Calculated properties

Crystal; Space group; observed; Theory; Result
TbAu2Al2; P4/nmm; -; r2SCAN; incompressibility 114 GPa
orthorhombic BaMnS4Sn; Fdd2, no. 43; band gap 1.9 eV (orthorhombic); HSE06; computed band gap Eg 3.17 eV